{"compound": "monoclinic Ba₂LaZrO₆", "space_group": "C2/m, no. 12", "method": "optB88-vdW", "remark": "doubtful: it includes the strain energy of another functional's geometry", "formation energy [eV atom⁻¹]": -3.45}
{"compound": "hexagonal Zn₄InGaO₇", "space_group": "P6₃/mmc, no. 194", "method": "PBEsol", "remark": "doubtful", "orientationally averaged electronic relative permittivity εr,∞": 4.801, "directionally averaged long-wavelength refractive index": 2.191}
{"compound": "monoclinic W₂STeSe₂", "space_group": "Cm, no. 8", "method": "rVV10", "remark": "doubtful: it relaxed to a cell whose proportions differ from the given one's by over 8%", "effective mass of electrons [m_0]": 0.60}
{"compound": "cubic NiSiGe", "space_group": "F4̄3m, no. 216", "method": "PET-OMat-S (machine-learned potential)", "min. optical phonon freq. at Γ (imag. as negative) [cm-1]": 216.4}
{"compound": "cubic YbPdAg₄", "space_group": "F4̄3m, no. 216", "method": "PBEsol", "GH [GPa]": 38.89, "E_Hill [GPa]": 103.6, "c11 [GPa]": 144.5, "c12 [GPa]": 81.80, "c44 [GPa]": 44.94, "polycrystalline Poisson's ratio ν (Hill average)": 0.332}
{"compound": "InGa2Te2Se", "space_group": "Cm", "system": "+3% biaxial strain in the (001) plane, other dimensions held", "method": "r²SCAN+D3(BJ)", "E_strained − E_unstrained [meV per atom]": 9.451, "direction-averaged in-plane stress σip (positive for tension) [GPa]": 1.503}
{"compound": "Tl2FBr", "space_group": "R-3m", "method": "PBEsol", "ΘD (elastic) [K]": 110.9}
{"compound": "orthorhombic ZrTaB₄", "space_group": "Immm, no. 71", "method": "HSE06", "remark": "doubtful: it includes the strain energy of another functional's geometry", "formation energy [eV atom⁻¹]": -0.93}
{"compound": "fluorite-type PtSn2", "space_group": "Fm-3m", "system": "+2% biaxial strain in the (111) plane, other dimensions held", "method": "PBEsol", "remark": "without LO-TO splitting", "highest phonon wavenumber at q = 0 (without LO–TO splitting) [cm-1]": 134}
{"compound": "rhombohedral BaSrAuZn", "space_group": "R3m, no. 160", "method": "SevenNet-l3i5 (machine-learned potential)", "compression modulus [GPa]": 13}
{"compound": "orthorhombic NbPt₂", "space_group": "Immm, no. 71", "method": "PBEsol", "DOS near EF (about ±0.2 eV) [states/eV per atom]": 0.531, "mean magnitude of the group velocity on the Fermi surface [10⁵ m/s]": 6.272, "GH [GPa]": 124.2, "E_Hill [GPa]": 324.0, "polycrystalline Poisson's ratio ν (Hill average)": 0.304, "longitudinal sound speed in the polycrystalline material [km/s]": 5.059}
{"compound": "orthorhombic BaCaMo₄O₈", "space_group": "Amm2, no. 38", "method": "r2SCAN", "remark": "without LO-TO splitting", "highest phonon wavenumber at q = 0 (without LO–TO splitting) [cm-1]": 611}